Crystal, Space group, Case, Functional, Remark, Result
RhH(PF3)* dissociation to Rh(PF3)* + H* at the (111) surface of rhodium, -, -, harmonic transition-state theory on RPBE//rev-vdW-DF2, a ligand is bound by another atom than usual, log10 of the forward rate constant in s⁻¹ (200 °C) 13.0; log10 of the forward rate constant in s⁻¹ (300 °C) 13.1; log10 of the forward rate constant in s⁻¹ (400 °C) 13.1
wurtzite gallium nitride, -, "scandium atom occupying a gallium lattice site adjacent to a magnesium atom occupying a gallium lattice site (Sc_{Ga}–Mg_{Ga}), charge -1, Cs symmetry, atom: the defect's Mg, with 4 N as neighbours", r2SCAN, -, "single-atom (Einstein) wavenumber (stiffest axis, with all other atoms held) 401 cm-1; single-atom (Einstein) wavenumber (middle axis, with all other atoms held) 400 cm-1; single-atom (Einstein) wavenumber (softest axis, with all other atoms held) 390 cm-1"
"fluorinated rutile SnO2(110) surface with 4.7 terminal and 4.7 bridging F atoms per nm², in which 0.8 O atoms per nm² are then each replaced by 2 F", -, "removal of one surface atom as SnF4(g), A = 1.29 nm² per surface cell", r²SCAN+rVV10, "not checked against measurements; a rebuilt layer, which a real surface needn't reach; an upper bound; sensitive to the slab's thickness", "removal energy (at the easiest site found, with any ligands taken from the surface) 6.38 eV"
(0001) surface of β-Si3N4 with NH2 and NH coverages of 6.0 and 6.0 nm⁻², -, "surface N atom (bonded to 2 H and Si, and to Cl of the adsorbate; level with the adsorbate-free surface's top heavy atom) beside intact adsorbed ClF3, at a coverage of 0.67/nm²", r²SCAN on r²SCAN+rVV10 geometries, "at best metastable, as a reacted form is lower", "Bader charge of N (ground state) -1.35 e; Bader charge of N (with the core hole, counting its charge) -1.35 e"
ligand redistribution BBr3(g) + SiH2Cl2(g) → BBr2Cl(g) + SiH2BrCl(g), -, -, transition-state theory with Eckart tunneling on ωB97M-V//ωB97X-D3(BJ), not checked against measurements, "log10 of the rate constant in cm³ molecule⁻¹ s⁻¹ (100 °C, high-pressure limit) -30.1; log10 of the rate constant in cm³ molecule⁻¹ s⁻¹ (200 °C, high-pressure limit) -26.8; log10 of the rate constant in cm³ molecule⁻¹ s⁻¹ (300 °C, high-pressure limit) -24.7; log10 of the rate constant in cm³ molecule⁻¹ s⁻¹ (400 °C, high-pressure limit) -23.2"
NiBe (nickel beryllide), Pm-3m, -, r2SCAN, not checked against measurements; the lattice has imaginary phonons at 295 K in one or more functionals, ballistic conductance per area (across the (001) plane) 0.995 ×10¹⁵ S/m²; ballistic conductance per area (across the (110) plane) 0.962 ×10¹⁵ S/m²; ballistic conductance per area (across the (111) plane) 0.990 ×10¹⁵ S/m²; ballistic conductance per area (mean over all planes) 0.980 ×10¹⁵ S/m²
He + Au system (two neutral atoms in free space), -, "lowest-lying state found, measured from the free-atom dissociation limit", scalar-relativistic ωB97M-V, not checked against measurements, interaction energy (0.1 Å apart) 9629.4 eV; interaction energy (0.125 Å apart) 6560.1 eV; interaction energy (0.15 Å apart) 4666.6 eV; interaction energy (0.2 Å apart) 2583.6 eV; interaction energy (0.25 Å apart) 1582.6 eV; interaction energy (0.3 Å apart) 1043.2 eV
gas-phase dissociation Sn(NHMe)(NEtMe) → Sn(NEtMe) + NHMe, -, -, PBE0-D3(BJ)//ωB97X-D3(BJ), not checked against measurements, bond dissociation energy at 0 K 2.78 eV